When MoSiGe (P3212) is calculated with vdW-DF3-opt1, the energy of mixing ΔE$_{mix}$ (reference states: MoSi$_2$ and MoGe$_2$, both in space group P6222) is 28.18 meV per atom.